| Compound | System | Theory | Average DOS within approximately ±0.4 eV of the Fermi level [states/eV per atom] |
|---|---|---|---|
| NbSe2 | neutral Se vacancy in a sheet, 36-atom cell | PBE | 0.369 |